Compound; Symmetry; System; Method; Remark; Total energy with respect to the Pm3̄m structure [meV per atom]
rhombohedral sulfur; R3̄m; -; DFT-LDA; doubtful: it includes the strain energy of another functional's geometry; -4.66
tetragonal cesium lead iodide; -; -; DFT (PBEsol); doubtful; -26.19
wurtzite GaSb; P63mc; started as Cmc21; RPBE; -; -341.6
rhombohedral calcium stannate; R3m; -; DFT (r2SCAN); -; -12.38
PbTiO3; R3m; -; DFT (PBEsol); -; -9.84
orthorhombic yttrium orthoaluminate; Imma; -; DFT (r2SCAN); -; -96.89
tetragonal lead hafnate; P4mm; -; MACE-MPA-0 (machine-learned potential); -; -22.30
rhombohedral antimony; -; -; DFT (PBE); doubtful: it includes the strain energy of another functional's geometry; -69.20